First-principles data

With r²SCAN, we obtain for Pt on In's site in ZnInGaO4 (R3m) (ordered model, charge +1) a platinum–oxygen distance for the 6 closest oxygen neighbors of 2.05 Å and a k<sub>stretch</sub>(Pt–O) for the 6 nearest O atoms of 9.9 eV/Å².
With PBE0-D3(BJ)/SMD//B3LYP-D4, we obtain for the aqueous cleavage of the Si-F bond of Si(OSiH3)(OH)2-F (a cluster model of fluorinated SiO2) by water (+3 explicit H2O, pure H2O, associative) (remark: this method missed its lab check) a Gibbs free energy of the product complex relative to the separated reactants at 25 °C of 20.2 kJ/mol.
Calculations on the Ir<sub>Si</sub> defect in alpha-quartz silicon dioxide (spin state with total moment 2 μB for defect charge -1 and 1 μB for defect charge -2) with HISS (remark: such values missed their lab check) yield a luminescence band width at 0 K for capture of a hole by the defect with charge -2 of 0.57 eV.
Calculations on adsorbed Al(CH<sub>3</sub>)I<sub>2</sub> on the Al-terminated γ-TiAl(110) surface with optB88-vdW//rev-vdW-DF2 (remark: the same calculation in rev-vdW-DF2 missed its lab check on binding energies; some starts fell apart, so it may be short-lived) yield an adsorption free energy in the harmonic approximation at 200 °C and 10 Pa of -0.54 eV, an adsorption free energy in the harmonic approximation at 300 °C and 10 Pa of -0.26 eV and an adsorption free energy in the harmonic approximation at 400 °C and 10 Pa of 0.01 eV.
With harmonic transition-state theory on r²SCAN+rVV10//rev-vdW-DF2, we obtain for the reaction Mo(CH3C(CH2)(CH3)N)((CH3)3CN)Cl2* → Mo((CH3)3CN)Cl2* + CH3C(CH2)(CH3)N* on Mo(110) (remark: the same calculation in rev-vdW-DF2 missed its lab check on barriers; the barrier may be far too high, as the path may not begin at the reactant's lowest pose; further bonds break past the saddle) a log10 of the forward rate coefficient in s⁻¹ at 200 °C of 4.6, a log10 of the forward rate coefficient in s⁻¹ at 300 °C of 6.0 and a log10 of the forward rate coefficient in s⁻¹ at 400 °C of 7.1.
With HISS, we obtain for incorporated water (one molecule, as H2O or two hydroxyls) in amorphous In-Ga-Zn-O with [In]:[Ga]:[Zn] = 4:1:1 (Fermi level at the conduction band minimum, against water vapour) (remark: a learned potential made the glass; not checked against measurements, and a related check on crystals missed; without dispersion) a standard deviation over sites beside voids of the formation energy (charge 0, as two hydroxyls) of 0.57 eV and a standard deviation over sites beside voids of the formation energy (charge 0, as a whole molecule) of 0.31 eV.
With transition-state theory with Eckart tunneling on ωB97M-V//ωB97X-D3(BJ), we obtain for the gas-phase reaction Si(CH3)3(OCH3) + SiH(OSiH3)3 → SiH(CH3)3 + Si(OCH3)(OSiH3)3 (second reactant: a molecular model of a hydride; surface modeled: silica) (remark: not checked against measurements) a log10 of the bimolecular rate constant in cm³/(molecule·s) at 100 °C (high-pressure limit) of -31.9, a log10 of the bimolecular rate constant in cm³/(molecule·s) at 200 °C (high-pressure limit) of -28.7, a log10 of the bimolecular rate constant in cm³/(molecule·s) at 300 °C (high-pressure limit) of -26.6 and a log10 of the bimolecular rate constant in cm³/(molecule·s) at 400 °C (high-pressure limit) of -25.1.
With r²SCAN+rVV10//rev-vdW-DF2, we obtain for the reaction TiF4* + AlI3* → AlFI3* + TiF3* on Al-terminated Al3Ti(110) (remark: this method puts whole depositions too far uphill; may include the slab's own magnetism) a reaction energy with each species adsorbed separately of 1.27 eV.
With r²SCAN ΔSCF on r²SCAN+rVV10 geometries, we obtain for a surface Rh atom (bonded to 9 Rh, and to N of the adsorbate; 0.2 Å above the adsorbate-free surface's top heavy atom) beside reacted N2O (split into N2 (on Rh) and O (on Rh)) on bare Rh(111) slab (adsorption density 1.01 nm⁻²) (remark: other products may be lower) a Rh 3d5/2 core-electron binding energy (CEBE) from E<sub>F</sub> on a scale anchored to one measured line of 307.34 eV, a XPS chemical shift of Rh 3d5/2 from the substrate component of 0.12 eV, an initial-state term of ΔE<sub>B</sub>(Rh 3d5/2) relative to the substrate line of -0.09 eV and a final-state component of the Rh 3d5/2 CLS (referenced to the substrate line) of 0.21 eV.
With r²SCAN-D4//ωB97X-D3(BJ), we obtain for the gas-phase dissociation WCl5(NH2) → WCl4(NH2) + Cl (remark: not checked against measurements) a bond dissociation energy D_0 of 2.20 eV.
Calculations on the gas-phase dissociative electron attachment e⁻ + Al(C5Me5)Me2 → AlMe2 + C5Me5⁻ with PBE0-D3(BJ)//ωB97X-D3(BJ) (remark: not checked against measurements) yield a thermodynamic energy threshold E<sub>thr</sub> at 0 K of 1.94 eV.
Calculations on substitutional V on the Al sublattice at an anti-phase boundary on (110) in rhodium aluminide (RhAl) (Pm-3m) (R = 1/2[1-11], after in-plane sliding away from the ideal structure) with PBEsol on r²SCAN geometries (remark: not checked against measurements; the guest's magnetic state differs between sites) yield a ΔE<sub>seg</sub> (site adjacent to the fault plane, nearest position, negative = segregation favored) of -0.616 eV.
Calculations on hydrogen interstitial (H_i) in a-In-Ga-Zn-O with In:Ga:Zn = 10:1:1 (sample #6 (177 atoms), Fermi level at the CBM, relative to ½H<sub>2</sub>) with HSE06 (relaxed in HSE06) (remark: a learned potential made the glass; not checked against measurements; includes a lasting rearrangement of the glass) yield a formation energy E<sub>f</sub> at the most favorable site for OH with two neighboring trapped electrons at charge -1 of 1.21 eV.
Calculations on the gas-phase reaction Ru(CO)4 → Ru(CO)3 + CO with a collision-limit estimate on PBE0-D3(BJ) (remark: not checked against measurements) yield a log10 k<sub>∞</sub> (s⁻¹), upper bound, 200 °C of -1.1, a log10 k<sub>∞</sub> (s⁻¹), upper bound, 300 °C of 2.2 and a log10 k<sub>∞</sub> (s⁻¹), upper bound, 400 °C of 4.6.
With PBEsol, we obtain for the band of the rock of SiH3 bonded to C (mixed with the motion of the slab's own bonds; skeletal bend at C bonded to four Si; the lower in wavenumber of 2 such; one mode per cell) at the reacting site after the step SiH4(g) → SiH3* + H* (at the two atoms of one dimer (bare Si and bare C)) on bare silicon (001) surface with a 2×1 reconstruction (cell covering 2.4 square nanometres) (remark: not checked against measurements; the product may have lower forms; rough, from few k-points) a per-cell infrared absorption intensity summed over x and y in the surface plane of 100 km/mol.
With ωB97M-V//PBE0-D3(BJ), we obtain for the gas-phase reaction SiBr(OMe)3 → Si(OMe)3 + Br a bond dissociation energy at 298 K (as an enthalpy) of 430.8 kJ/mol, a ΔG (298 K, 1 bar) of 387 kJ/mol, a ΔG (500 K, 1 bar) of 357 kJ/mol and a ΔG (700 K, 1 bar) of 328 kJ/mol.
Calculations on the aqueous conversion of [Zn(C2O4)2(H2O)]²⁻ (trigonal bipyramidal, singlet, ligand bound by 4 carboxyl O) to [Zn(C2O4)2(H2O)2]²⁻ (octahedral, singlet, ligand bound by 4 carboxyl O) (balanced by liquid water; ligand, in any protonation state: oxalate) with LC-ωPBE-D3(BJ)/SMD//B3LYP-D4 with no outer waters (remark: not checked against measurements) yield a standard Gibbs free energy change at 25 °C of 11.5 kJ/mol.
Calculations on an O atom (bonded to 2 In and 1 Ga; to 1 In, 1 Ga and 1 Zn without the defect; 1.60 Å from the defect) at interstitial H (charge -1; as a hydroxyl; nearest metals In at 2.3 Å, In at 2.5 Å, Zn at 2.5 Å, In at 2.6 Å and In at 2.8 Å) in amorphous multicomponent oxide with In, Ga and Zn cations in a mole ratio of 4:2:3 with HSE06 on r²SCAN geometries (remark: such values missed their lab check; a learned potential made the glass; metals trap two of the electrons, and in HSE06 such forms are almost never as stable as charge +1; the sign means little, as η is near 1) yield a ¹⁷O QCC (C_Q) of -3.63 MHz.
With scalar-relativistic r²SCAN, we obtain for an isolated P⁰–Hf⁰ atom pair (lowest electronic state found, positive when Hf carries the partial positive charge) a dipole moment function μ(R) at R = 2 Å of 4.46 D.
Calculations on the gas-phase ion-pair formation e⁻ + Ge(tBu)Cl3 → Ge(tBu)Cl2⁺ + Cl⁻ + e⁻ with ωB97M-V//ωB97X-D3(BJ) (remark: not checked against measurements) yield a thermodynamic energy threshold E<sub>thr</sub> at 0 K of 7.77 eV.
With RPBE//r²SCAN+rVV10, we obtain for the reaction SiMe(NMe2)3 → C7H20N3Si* + H* (by C-H scission, with the H going to the surface's N; SiMe(NMe2)3 = tris(dimethylamino)(methyl)silane) on clean (100)-oriented TiN surface (cell footprint 1.16 nm²) (remark: not checked against measurements) a ΔE<sub>rxn</sub> (separated reactants → adsorbed products) of 2.05 eV.
With HSE06 on r²SCAN+rVV10 geometries, we obtain for perovskite SrTiO<sub>3</sub> with 1 Sr replaced by Ba in a supercell of 4 formula units ((001) film clamped to the lattice of SrMoO3, space group Pmm2) (remark: not checked against measurements; for one orientation of the dopants) a calculated band-gap energy of 3.55 eV.
With PBE0-D3(BJ)/SMD//B3LYP-D4, we obtain for the aqueous cleavage of the Si-N bond of Si(NH2)2F-NHSiH3 (a cluster model of silicon nitride) by HF (6 further explicit waters, etchant at 1 mol/L, associative path) (remark: this method missed its lab check; probably overstates the barrier, as another protonated group would leave first; ωB97M-V's Si-N barriers are far below those from measured etch rates) a ΔG‡(25 °C, largest rise from reactants or any earlier minimum) of 58.2 kJ/mol and a per-bond log10 TST rate (rate in s⁻¹) for 1 M etchant at T = 25 °C of 2.6.
With RPBE//rev-vdW-DF2, we obtain for N(CH<sub>3</sub>)<sub>2</sub>* + SiH<sub>2</sub>* formation from SiH<sub>2</sub>N(CH<sub>3</sub>)<sub>2</sub>* on the (210) plane of TiSi with a terminating Si layer (unit cell edges b < c < a) an E<sub>a</sub> from the adsorbed reactant of 0.77 eV.